MgO in Fm-3m, #225, struck O lattice atom, 6-fold coordinated by Mg, 184 atoms in the cell, 0 K, knock-on direction ≈3° from [100] and 3° from an outward bond vector, Mg atom 2.1 Å ahead and 0.1 Å off that line, one run with recoil energy 106 eV by r²SCAN molecular dynamics => displacement of the primary knock-on atom from its lattice site at 2.52 fs 0.89 Å, displacement of the primary knock-on atom from its lattice site at 3.83 fs 1.27 Å, displacement of the primary knock-on atom from its lattice site at 5.47 fs 1.50 Å, displacement of the primary knock-on atom from its lattice site at 8.35 fs 1.41 Å, displacement of the primary knock-on atom from its lattice site at 12.19 fs 1.16 Å, displacement of the primary knock-on atom from its lattice site at 18.81 fs 0.84 Å